{"compound": "Sc₄TiAs₅", "space_group": "I4/m, no. 87", "method": "optB86b-vdW", "N(E) within ~0.4 eV of E_F [states/eV per atom]": 0.367}
{"compound": "NiGa5", "space_group": "I4/mcm", "system": "Co substituting for Ni, 1 in 4", "method": "optB88-vdW", "remark": "doubtful", "N(E) within ~0.4 eV of E_F [states/eV per atom]": 0.317}
{"compound": "Hf₅ZrO₂", "space_group": "C2, no. 5", "method": "BLYP", "N(E) within ~0.4 eV of E_F [states/eV per atom]": 0.604}
{"compound": "TiMo4S8Se2", "space_group": "Cm", "method": "rVV10", "N(E) within ~0.4 eV of E_F [states/eV per atom]": 0.320}
{"compound": "Zr2WSi2", "space_group": "P4/mbm", "method": "LDA (VWN)", "N(E) within ~0.4 eV of E_F [states/eV per atom]": 0.392}
{"compound": "MgNi₂O₄", "space_group": "Cmcm, no. 63", "system": "neutral Ni vacancy (V_Ni), 42-atom cell", "method": "r²SCAN+rVV10", "N(E) within ~0.4 eV of E_F [states/eV per atom]": 0.223, "total magnetic moment per cell [μ_B]": 8, "largest on-site spin moment [μ_B]": 1.141}
{"compound": "IrPt2", "space_group": "P-3m1", "system": "Fe substituting for Ir, 1 in 9", "method": "r2SCAN meta-GGA", "N(E) within ~0.4 eV of E_F [states/eV per atom]": 1.225, "spin polarisation near the Fermi level [%]": 2.11, "total magnetic moment per cell [μ_B]": 5.819, "largest on-site spin moment [μ_B]": 3.497}
{"compound": "MgCu₂O₃", "space_group": "Pmmn, no. 59", "system": "Bi substituting for Cu (Bi_Cu), 6.25% Bi", "method": "r2SCAN meta-GGA", "N(E) within ~0.4 eV of E_F [states/eV per atom]": 0.393}